## cubic B$_4$Sb$_3$P in #215
DFT-PBE results
energy of mixing ΔE$_{mix}$ (reference states: BSb and BP, both in space group F-43m): 93.53 meV per atom